Simulation summary

When Tc_{Mn} in a sheet of Mn2CoO6 (1 in 8) is calculated with DFT-r2SCAN, the work function is 7.71 eV.

When the Zr4PtGa(101) surface (P4/mcc, tetragonal) (4.2 Å film) is calculated with DFT-r2SCAN, the theoretical band gap is 0.00 eV.